Calculated properties

Crystal & System & Functional & Remark & EB(Hf 4f7/2) (adsorbate-free surface E_vac = 0, calibrated to one experimental line) [eV] \\
\hline
HfO2(-111) (monoclinic, fluorinated, F coverage 18.3 nm⁻²) & surface Hf atom (bonded to 4 F and 4 O; 2.2 Å below the adsorbate-free surface's top heavy atom) beside reacted AlHMe2 (split into CH3Al (on F) and CH4 (with no bond to the surface)), coverage = 0.76/nm2 & HSE06 ΔSCF on r2SCAN+rVV10 geometries & its lab check passed, but had no case like this; the surface is metastable, as it has a lower form; its calibration, in a metal, may not carry over; other products may be lower; less sure, as electrons probably drifted into a level that the hole pulls down; less sure for a transition metal in a compound & 24.90 \\